With DFT-r2SCAN, we obtain for YSc2Pd4Ga (R-3m, No. 166) a Fermi-level density of states of 0.55 per eV per atom.

With DFT-r2SCAN, we obtain for Sc6RuAl (I4/mmm, No. 139) a Fermi-level density of states of 0.50 per eV per atom.